Calculations on c-BN(001) with a TaPt3 overlayer with DFT (r2SCAN) yield an interface energy E_int of 4.40 J/m^2.